DFT results

At the PET-OMat-S (machine-learned potential) level, MgZnTe2 (space group P3m1) shows an average volume per atom of 32 Å^3/atom.
According to GGA-PBE, MgTiO3 (magnesium titanate) (space group C2/c, #15) has a ⟨d⟩ from the Ti site to its 4 NNs of 1.831 angstrom.
At the GGA-PBE level, MoHfN2 (space group P-3m1, #164) (under biaxial strain of +2% in the (11-20) plane) shows a density of states within about 0.2 eV of the Fermi energy of 0.280 states/eV per atom, an E_strain of 16.80 meV atom⁻¹ and an average in-plane normal stress (+ tensile, − compressive) of 12.07 GPa.
At the MACE-MPA-0 (machine-learned potential) level, TaC (tantalum carbide) (space group P63/mmc, #194) shows a softest optical mode frequency at q = 0 (negative if unstable) of 124.5 cm-1.
At the WC level, AlIn2PAs2 (space group P3m1, #156) shows a directional harmonic mean hole mass ⟨1/mh*⟩⁻¹ of 0.097 m0.
According to GGA-PBEsol, Al4AsSb3 (space group R3m, #160) (under biaxial strain of +2% in the (0001) plane) has a softest optical mode frequency at q = 0 (negative if unstable) of 42.60 cm-1.
At the GGA-PBEsol level, an ultrathin sheet of GeSe (germanium selenide) (uniaxial ΔL/L0 = +1% along the in-plane direction orthogonal to a shortest lattice vector) shows an E_strain of 0.172 meV atom⁻¹ and an in-plane uniaxial stress (+ tensile, − compressive) of 0.239 N/m.
According to SevenNet-0 (machine-learned potential), GeSi9 (space group R3m) (+2% uniaxial strain along [1-100], other dimensions held) has an E_strain of 3.824 meV atom⁻¹ and a tension-positive uniaxial stress of 2.889 GPa.
At the GGA-PBE level, TiTa2Si6 (space group C222) (-1% uniaxial strain along [010]) shows an a-axis length of 4.778 angstrom, a lattice constant b of 8.209 angstrom, a unit-cell edge length c of 6.606 angstrom, a crystal density of 7.412 g/cm^3, an average nearest-neighbor distance ⟨dNN⟩ of 2.572 angstrom and a shortest center-to-vertex distance in the Si coordination polyhedron of 2.554 angstrom.
According to r2SCAN meta-GGA, B1 germanium carbide has a density of states within about 0.2 eV of the Fermi energy of 0.387 states/eV per atom, an average Fermi velocity of 7.159 10⁵ m/s, a modulus of rigidity (Hill average) of 129.1 GPa, an aggregate Young's modulus Y (VRH) of 313.2 GPa, a c11 of 308.4 GPa and a c12 of 118.9 GPa.
At the Stillinger-Weber (force field) level, ZnHgTe2 (space group R3m, #160) (under biaxial strain of +2.4% in the (0001) plane) (remark: without LO-TO splitting) shows a highest Γ-point phonon frequency of 260 cm-1.
According to LDA+U, MnSnTa2O8 (space group C2/m) (spins alternating (001) planes) has a net spin moment of 0.0 μB per atom.